Simulation summary

Formula, Theory, Mean surface energy [J m-2], Proportion of the predominant facets [%], Average surface stress τ_avg [N/m]
HfOs (B2) at Os richness 0, "PBE (five facets)", 1.73, 44.0, 1.94